Calculated properties

DFT-r2SCAN predicts that V15Ru (Pm-3m) has a 3d-projected electron count per V site in the occupied bands of 4.0, an occupied V 3d band center relative to the Fermi level of -1.41 eV, a 4d-projected electron count per Ru site in the occupied bands of 7.3 and an occupied Ru 4d band center relative to the Fermi level of -3.08 eV.